Computed values

Calculations on substitutional Ir on the Al site at the Σ3 (112)[11̄0] symmetric tilt grain boundary of CsCl-type IrAl (most stable site, one antisite atom per 0.88 nm²) with r2SCAN yield a shortest Ir-Al distance from the antisite atom of 2.33 Å, a shortest Ir-Ir distance from the antisite atom of 2.66 Å, a Bader charge of the Ir antisite atom of -1.08 e, a Hirshfeld magnetic moment of the Ir antisite atom of 0.00 μB and a Voronoi volume of the Ir antisite atom of 14.6 Å³.